First-principles data

When the reaction Si3H8(g) → Si2H5* + SiH3* (dissociative adsorption) at the two atoms of one dimer (bare Si and bare Si) on Cl-terminated Si(001)-2×1 (except at the reaction site) (cell area 2.36 nm²) is calculated with transition-state theory on r²SCAN+rVV10 (remark: this method missed its lab check on barriers), the log10 of the rate of crossing the barrier in s⁻¹ (from the gas at 1 Torr, per free site, 400 °C) is 1.7, the log10 of the rate of crossing the barrier in s⁻¹ (from the gas at 1 Torr, per free site, 600 °C) is 1.3, the log10 of the rate of crossing the barrier in s⁻¹ (from the gas at 1 Torr, per free site, 800 °C) is 1.1, the log10 of the rate of crossing the barrier in s⁻¹ (from the gas at 1 Torr, per free site, 1000 °C) is 0.9, the log10 of the rate constant of crossing the barrier in s⁻¹ (from the adsorbed state, 400 °C) is 8.6 and the log10 of the rate constant of crossing the barrier in s⁻¹ (from the adsorbed state, 600 °C) is 9.3.